DFT results

- cubic CdSc2Te4 [Fd-3m], (310) facet: r²SCAN+rVV10 specific surface energy 0.6 J m⁻²
- Mg6Ga2As2Se5 [R-3m]: DD-r²SCANH with spin-orbit coupling theoretical bandgap 1.0 eV
- orthorhombic HfTa3PbB4 [Immm]: DFT-r2SCAN ΔE_f -0.7 eV atom⁻¹
- tetragonal Ti4W8Au3 [I4/mmm]: DFT-r2SCAN mass per unit volume 15.46 g/cm³, energy relative to competing phases 22 meV per atom, energy of cohesion 6.39 eV atom⁻¹, DOS at the Fermi level 0.48 per eV per atom
- Ti3O3N2 [C2/m]: DFT-HSE06 average volume per atom 11 Å³ per atom
- cubic BaFe4Sb12 [Im-3], (100) facet: RPBE energy of hydrogen adsorption with the revised Perdew–Burke–Ernzerhof (RPBE) functional -0.01 eV, RPBE E_ad(OH) -0.18 eV, relative adsorption energy E_ad(H) − E_ad(OH) at the RPBE level 0.16 eV
- orthorhombic Ti2CrSi6 [C222]: DFT-r2SCAN largest atomic magnetic moment 0.99 μB, saturation magnetization 0.00 T, modulus of the electron spin polarization P(E_F) 0.00 %, ferromagnetic stabilization energy relative to the lowest competing magnetic order -22 meV per magnetic atom
- orthorhombic Hf11ZrNi12 [Imm2]: DFT-r2SCAN bulk modulus 161 GPa
- Nd(IO3)3 [P21/c]: DFT-r2SCAN (remark: 4f moments left out) magnetic moment per atom 0.0 μB per atom
- monoclinic Ga2Ti2O7 [C2/c], H at an interstitial site (H(i)): derived from HSE06, and from the study of a defect (r²SCAN, against HSE06's band edges, with one trapped carrier's self-interaction removed), and from the study of a defect (r²SCAN, against HSE06's band edges) ΔE_f(H⁺) for E_F at the donor level of hydrogen 1.18 eV
- Zr2Pt2N [P-3m1]: DFT-r2SCAN shear modulus 55 GPa, tensile modulus 148 GPa
- Ti4Ir7Ge6 [Im-3m]: DFT-r2SCAN ΔE_f -0.6 eV atom⁻¹
- triclinic LiTl11Pa4F32 [P1], (101) facet: DFT-r2SCAN specific surface energy 0.1 J m⁻²
- orthorhombic Sc2TiO5 [Cmcm]: DFT-HSE06 theoretical bandgap 4.9 eV
- cubic double perovskite Ba2YBiO6, (311) facet: DFT-r2SCAN specific surface energy 1.1 J m⁻²
- monoclinic Pr3Tm2Ru2 [C2/c]: DFT-r2SCAN (remark: 4f moments left out) magnetic moment per atom 0.0 μB per atom
- Ba3AlO3NH2 [Cmce]: r²SCAN+rVV10 magnetic moment per atom 0.0 μB per atom
- trigonal Ni6V2O9 [P-31c]: PBE0 theoretical bandgap 3.7 eV
- tetragonal GeSiSe4 [I-4]: r²SCAN+rVV10 ΔE_f -0.4 eV atom⁻¹
- orthorhombic Nd5B4C4S5 [Cmce]: r²SCAN+rVV10 bulk modulus 118 GPa
- tetragonal LiGdHg16Be2Se20 [P-4], (001) facet: r²SCAN+rVV10 specific surface energy 0.3 J m⁻²
- monoclinic TeSe2 [C2]: the study of doping limits (r²SCAN+rVV10, against HSE06's band edges) p-type doping limit relative to the valence band maximum -0.38 eV
- celestine (strontium sulphate): a search for surface states (r²SCAN) (remark: may differ on a face or cut of like energy) theoretical total extent of surface states into the band gap 0.54 eV, theoretical extent of occupied surface states into the band gap 0.32 eV, theoretical extent of unoccupied surface states into the band gap 0.22 eV
- orthorhombic Zr2TiNi2 [Pnnm], (130) facet, ISPIN = 1: DFT-r2SCAN specific surface energy 2.0 J m⁻²